Computed values

Q: What does r²SCAN give for a freestanding NW (wire axis ∥ [0001], D = 0.87 nm) of tantalum mononitride [P-6m2] (16-atom Ta8N8 repeat unit) (remark: magnetic here, unlike the bulk, perhaps spuriously; another spin state competes)?
A: The largest local magnetic moment on any atom is 0.49 μB, the min. on-site moment μ_min (negative if antiparallel to μ_max) is -0.35 μB and the signed sum of atomic magnetic moments in the 16-atom cell is 0.31 μB.

Q: What does scalar-relativistic PBE0 give for a single gas-phase pair of neutral W and Bi atoms (lowest electronic state found, relative to the separated-atom limit) (remark: not checked against measurements; lacks spin-orbit coupling, which matters here)?
A: The pair potential V(r) at r = 1.2 Å is 152.4 eV, the pair potential V(r) at r = 1.3 Å is 101.5 eV, the pair potential V(r) at r = 1.4 Å is 67.73 eV, the pair potential V(r) at r = 1.5 Å is 45.37 eV, the pair potential V(r) at r = 1.6 Å is 29.60 eV and the pair potential V(r) at r = 1.8 Å is 11.33 eV.

Q: What does ωB97X-D3(BJ) give for gaseous GaMe2(dmp) (name: (3-dimethylaminopropyl)dimethylgallium)?
A: The shortest Ga–C bond length (central atom to ligand) is 1.992 Å, the center-to-ligand d_max(Ga–C) is 2.009 Å, the Ga–N separation is 2.175 Å, the smallest angle between two Ga–C bonds at the same Ga atom is 117 deg, the largest carbon–gallium–carbon bond angle is 121 deg and the smallest C–Ga–N valence angle is 88 deg.

Task: estimate the r2SCAN+rVV10 result for the reaction Si-CH3 + HCl → Si-Cl + CH4 of one molecule with one Si-CH3 bond in low-k organosilicate glass (SiCOH) with a 1:3 CH3:Si ratio (Si30C10O55H30 supercell) (at one 1.84 Å bond picked for a low product, with the attacked Si bonded to 3 O and 1 C, and the leaving C to 3 H and 1 Si at angles of 111°, 111° and 111° to the bond, in the product) (remark: the glass is a bond-switching model).
Answer: attacked-Si Bader charge 3.20 e and QTAIM charge of the molecule's Cl atom -0.77 e

Q: What does RPBE at r2SCAN's lattice give for the Si_Al–H_i complex in sapphire (aluminium oxide) (defect charge 0, C1 point symmetry) (remark: the structure may be metastable in r2SCAN)?
A: The Si–H bond length at the defect is 1.412 Å.

Task: estimate the optB88-vdW//rev-vdW-DF2 result for C/θ-CuAl2(001) adlayer system with atomic C on the Al termination (surface cell area 1.46 nm²) (remark: not checked against measurements).
Answer: average formation energy per adsorbate with respect to CH4 and H2 gases, 0.7 adsorbates/nm² 1.83 eV

Q: What does RPBE give for a single Co adatom on Co(0001) with 25% of the surface-layer atoms replaced by In (remark: the adatom is metastable, as it's lower once it enters or rearranges the surface; the added element's arrangement is assumed)?
A: The d(ad–Co), shortest, most stable site is 2.30 Å, the elevation above the unadsorbed surface's outermost atom at the energetically lowest site is 0.74 Å, the Bader charge at the lowest-energy site is -0.07 e and the absolute Hirshfeld spin moment of the adatom at its most stable site is 2.03 μB.

Task: estimate the PBE0-D3(BJ) on r2SCAN+rVV10 geometries result for the reaction Si-CH3 + HBr → Si-Br + CH4 of one molecule with one Si-CH3 bond in hydrogenated amorphous silicon carbon nitride (SiCN:H) with 39 at.% H (model composition Si36N22C28H54) (lowest among the bonds of this kind examined) (remark: barely checked against measurements; the glass is a bond-switching model; probably about 0.2 eV too low, to judge by coupled cluster on molecules; a higher saddle may lie on the way).
Answer: TS energy (relative to the isolated molecule and bare glass) 0.47 eV

Q: What does HSE give for the •Ge≡Ge3 defect near the Al2O3/Ge(001) interface (0.6 Å into the Ge from interface 2, the lower (001) face of Ge against Al2O3, total charge +1, reaction: Ge-H + H on an anion → bare Ge + H2) (remark: one path at one site in one model; the end was held apart, and is no minimum; not checked against measurements)?
A: The energy of the final configuration relative to an isolated uncharged dangling bond, H2 in vacuum and a hole at the valence-band maximum of germanium is 0.39 eV.

Q: What does scalar-relativistic CCSD(T) give for a single gas-phase pair of neutral K and Cd atoms (lowest electronic state found, relative to the separated-atom limit) (remark: not checked against measurements)?
A: The pair potential V(r) at r = 0.3 Å is 6362.4 eV, the pair potential V(r) at r = 0.35 Å is 4304.3 eV, the pair potential V(r) at r = 0.4 Å is 3016.2 eV, the pair potential V(r) at r = 0.45 Å is 2186.1 eV, the pair potential V(r) at r = 0.5 Å is 1627.2 eV and the pair potential V(r) at r = 0.6 Å is 956.4 eV.

Task: estimate the optB88-vdW//rev-vdW-DF2 result for atomic F adlayer on Rh(211) (surface cell area 1.07 nm²) (remark: lies above a mixture of thinner and denser layers in rev-vdW-DF2).
Answer: E_f per adsorbate at 11.2 nm⁻² (average, referenced to F2(g)) -2.55 eV

Task: estimate the HSE06 ΔSCF result for a Si atom (bonded to 1 H at 1.58 Å, 1 O at 1.64 Å and 2 Si at 2.32 to 2.37 Å; bonded to the added H; 0.7 Å into the Si from the interface) at interstitial H (charge +1; 1.2 Å into the Si from the interface) in a stack of SiO2/Si(110) stack (remark: atoms' shifts narrowly missed their lab check; one small model of the interface; includes a wider rearrangement of the stack; the frozen core made Si's shifts 12% too large in test molecules).
Answer: Si 2p chemical shift relative to the same atom in the absence of the defect 1.32 eV

Q: What does DD-RSH-CAM give for the point defect Sb_Ga in IGZO [R3m]?
A: The d_min(Sb–O), q = +2 is 1.90 Å, the antimony displacement from the lattice site in the +2 charge state is 0.01 Å, the d_min(Sb–O), q = 0 is 2.08 Å and the antimony displacement from the lattice site in the 0 charge state is 0.05 Å.

Task: estimate the RPBE//rev-vdW-DF2 result for the surface reaction SiClN(CH3)2_ads → N(CH3)2_ads + SiCl_ads at the Ni/Si-terminated (111) surface of NiSi (remark: not checked against measurements; the surface itself rearranges).
Answer: reaction energy E_rxn, non-interacting separate adsorbates -0.59 eV

Q: What does scalar-relativistic PBE0 give for an isolated pair of neutral P and W atoms (lowest electronic state found, classical scattering by the repulsive part of the potential, by centre-of-mass energy) (remark: not checked against measurements)?
A: The diffusion cross section at 100 eV is 3.99 Å², the diffusion cross section at 300 eV is 2.47 Å², the diffusion cross section at 1000 eV is 1.29 Å² and the diffusion cross section at 3000 eV is 0.661 Å².

Task: estimate the PBE0-D3(BJ)/SMD//B3LYP-D4 result for HF/H3PO4-induced Si–O scission in Si(OH)3-OSiH3 (a cluster mimicking SiO2) in aqueous medium (explicit solvation by 3 extra waters, 1 molar etchant in preassociated form, associative channel) (remark: this method missed its lab check).
Answer: overall free-energy barrier ΔG‡ (25 °C, largest climb from the reactants or any earlier minimum) 49.8 kJ mol⁻¹ and log10 of the reaction rate per bond in 1/s from the Eyring equation at 25 °C with the preassociated etchant complex at 1 M 4.1

Task: estimate the GGA-PBEsol result for an ordered alloy formed by replacing 1 out of every 16 Si atoms with Mg in elemental silicon [Fd-3m] (cell formula Si15Mg, SG F-43m, charge 0, shear plane (111), shear direction [11-2], other σij = 0).
Answer: true shear stress at a shear strain of 1.4% 0.38 GPa, true shear stress at a shear strain of 2.4% 0.66 GPa, true shear stress at a shear strain of 3% 0.80 GPa, true shear stress at a shear strain of 3.5% 0.93 GPa, true shear stress at a shear strain of 4.4% 1.15 GPa and true shear stress at a shear strain of 4.8% 1.25 GPa

Task: estimate the rev-vdW-DF2//r2SCAN+rVV10 result for the reaction Hf(NEtMe)4 → Hf(NEtMe)3* + NEtMe* (dissociative adsorption) on bare m-ZrO2(-111) (1.33 nm² surface cell) (remark: r2SCAN+rVV10 missed its lab check on barriers; a lower path may exist; a more strongly bound state lies off this path; crowded by its periodic images).
Answer: ΔE‡ (from the adsorbed state) 0.75 eV and overall kinetic barrier (largest cumulative energy climb between any state and a later one) 0.75 eV

Task: estimate the RPBE//rev-vdW-DF2 result for the reaction CCHC* → CHC* + C* on Ru(0001) precovered with 3.9 CN per nm² (surface cell area 1.02 nm²) (remark: the layer rearranges into a higher form than its reference, and a lower one may exist).
Answer: ETS − EIS, with the adsorbed reactant as initial state 1.22 eV

Q: What does GGA-PBEsol give for t-ZrO2:Ga (P42/nmc) with 6.25% Ga on the cation sublattice and 1.56% charge-compensating V_O on the O sublattice (fully relaxed Zr30Ga2O63 supercell, one special quasi-random structure) (remark: not checked against measurements)?
A: The ε∞ (mean) is 5.50.

Q: What does r2SCAN with semicore states give for an O atom (bonded to 3 In at 2.08 to 2.13 Å) in amorphous oxide of In and Ga in the atomic ratio 3:1 (no defects, quench #2) (remark: such values missed their lab check; a learned potential made the glass)?
A: The C_Q(¹⁷O) is 4.92 MHz.

Q: What does r2SCAN+rVV10 give for EtCOOH adsorbed on hydroxylated monoclinic HfO2(-111), with 2.3 terminal OH and 2.3 bridging OH per nm² (0.76 intact molecules per nm²) (remark: at best metastable, as a reacted form is lower in r2SCAN+rVV10)?
A: The shortest interfacial O-Hf bond, adsorbate O to substrate Hf is 2.19 Å, the shortest H···O hydrogen-bond distance in O-H···O, adsorbate as donor is 1.36 Å, the largest change in d(O–H) from the free to the adsorbed molecule is 0.122 Å, the largest change in d(C–O) from the free to the adsorbed molecule is -0.074 Å and the largest C-C bond length change upon adsorption is 0.015 Å.

Task: estimate the transition-state theory on optB88-vdW//r2SCAN+rVV10 result for the reaction CH3O3S* + H2O → MeSO3H + OH* at a full inhibitor layer of methanesulfonic acid (bound by MeSO3H → CH3SO3* + ½ H2; 5.4 per nm²) on clean copper (111) surface (10 Pa gas pressure, 1.48 nm² cell) (remark: r2SCAN+rVV10 missed its lab check on layers' densities and losses; includes a rearrangement of the surface; other bonds change too; the loss may only thin the layer).
Answer: log10(net TOF / s⁻¹) at 150 °C, without competing reactions -4.5, log10(net TOF / s⁻¹) at 250 °C, without competing reactions -2.6, log10(net TOF / s⁻¹) at 350 °C, without competing reactions -1.5 and log10(net TOF / s⁻¹) at 450 °C, without competing reactions -0.9

Task: estimate the r2SCAN on HSE06 geometries result for the point defect P_N in wurtzite aluminium nitride (charge +3, spin 1/2, about C1 symmetry, nucleus: N with 4 Al at 1.83 to 1.91 Å, 3.19 Å from the atom with the most spin, mean of 2 alike) (remark: a lower, rearranged state exists; in a test radical the isotropic part was over 25% off the all-electron value).
Answer: ¹⁴N isotropic hyperfine coupling constant 10.2 MHz and nitrogen-14 anisotropic hyperfine parameter (A∥ − a)/2 4.26 MHz

Q: What does ωB97M-V//ωB97X-D3(BJ) give for gaseous As(CF3) (name: (trifluoromethyl)arsenic)?
A: The arsenic 4p content of the orbital vacated by vertical electron removal is 94 % and the RMS radius of the orbital vacated by vertical ionization is 1.5 Å.

Q: What does r2SCAN + T-matrix and Boltzmann transport give for the point defect Bi_Ga in zinc blende gallium(III) arsenide [F-43m] (zero net charge) (remark: this method missed its lab check)?
A: The defect density required to reduce the lattice thermal conductivity by 10% at 300 K is 2.5e+18 cm^-3 and the defect density required to reduce the lattice thermal conductivity by 50% at 300 K is 6.7e+19 cm^-3.

Q: What does r²SCAN give for the Sn_Si–H_i complex in α-quartz silicon dioxide (in the q = +1 charge state) (remark: such values missed their lab check)?
A: The initial-state O 1s core-level shift ΔEB with respect to the perfect crystal for the atom at 1.0 Å from the defect centre is 3.27 eV, the initial-state O 1s core-level shift ΔEB with respect to the perfect crystal for the atom at 2.0 Å from the defect centre is 1.30 eV, the initial-state O 1s core-level shift ΔEB with respect to the perfect crystal for the atom at 2.7 Å from the defect centre is 1.29 eV, the initial-state O 1s core-level shift ΔEB with respect to the perfect crystal for the atom at 2.8 Å from the defect centre is 1.27 eV, the initial-state O 1s core-level shift ΔEB with respect to the perfect crystal for the atom at 3.0 Å from the defect centre is 1.26 eV and the initial-state O 1s core-level shift ΔEB with respect to the perfect crystal for the atom at 3.2 Å from the defect centre is 1.14 eV.

Q: What does r²SCAN give for cleavage on the (0001) plane of La2O3 [P-3m1] (A-type structure, cut between atomic planes 1.79 Å apart, with O outermost on both sides)?
A: The rigid decohesion energy at an opening of 0.15 Å is 0.077 J m⁻², the rigid decohesion energy at an opening of 0.3 Å is 0.246 J m⁻², the rigid decohesion energy at an opening of 0.45 Å is 0.444 J m⁻², the rigid decohesion energy at an opening of 0.6 Å is 0.640 J m⁻², the rigid decohesion energy at an opening of 0.8 Å is 0.872 J m⁻² and the rigid decohesion energy at an opening of 1.05 Å is 1.102 J m⁻².

Q: What does PBE0-D3(BJ)//ωB97X-D3(BJ) give for the gas-phase dissociative ionization e⁻ + TaH5 → TaH4⁺ + H + 2 e⁻ (remark: not checked against measurements)?
A: The thermochemical threshold at 0 K is 10.48 eV.

Q: What does r²SCAN give for the fcc Al Σ3(111)[1-10] symmetric tilt GB (coherent twin) with O solute (interstitial segregant, 2.89 atoms/nm² of boundary) (remark: the solute's site lies off the boundary plane)?
A: The shortest O–Al interatomic distance is 1.86 Å and the change in grain boundary normal expansion with respect to the clean boundary is 0.09 Å.

Task: estimate the LDA on r2SCAN+rVV10 geometries result for a free-standing (112) film of 6 cation layers cut from anatase (I41/amd) TiO2 (at -2% biaxial strain, bare) (remark: not checked against measurements).
Answer: surface energy σ (mean of both faces, relative to the equally strained crystal) 1.16 J m⁻² and absolute vacuum-level difference between the two surfaces 0.00 eV

Task: estimate the r²SCAN result for one oxygen atom introduced into the amorphous MoN structure (in one cell, at the highest saddle of the easiest endless path, with nearby atoms Mo 1.99, Mo 2.11, Mo 2.12, Mo 2.17 Å away) (remark: a learned potential made the glass; no mode is imaginary here, as the unstable one also moves the host).
Answer: wavenumber of the lowest of three localised oxygen modes in a rigid host 345 cm^-1, O vibrational frequency (host atoms fixed, middle of three modes) 430 cm^-1 and highest of the three normal-mode frequencies of oxygen in a rigid host 634 cm^-1